Crystal & Symmetry & Method & Refractive index at long wavelengths & Electronic permittivity & Refractive index at 589 nm & Birefringence at long wavelengths & Birefringence at 589 nm & Abbe number \\
\hline
potassium sodium copper hydride (KNa2CuH4) & No. 82 & r²SCAN shifted to the HSE06 gap & 1.90 & 3.59 & 2.02 & 0.026 & 0.043 & 8.5 \\
C16H15NOS & No. 9 & r²SCAN+rVV10 shifted to the HSE06 gap & 1.78 & 3.17 & 1.82 & 0.098 & 0.111 & 27 \\